SevenNet-l3i5 (machine-learned potential) gives GeMn₂S₄ [I4̄2m] (remark: doubtful: it relaxed to a cell whose proportions differ from the given one's by over 8%) a formation enthalpy of -0.5 eV atom⁻¹.
HSE06 predicts that AlAs₃B₃P [Pm] has a formation enthalpy of -0.1 eV atom⁻¹.
HSE06 gives Ti2TaNbCu8 [C2/m] a formation enthalpy of 0.0 eV atom⁻¹.
MS1 predicts that GePdPt [P6₃mc] has a formation enthalpy of -0.5 eV atom⁻¹.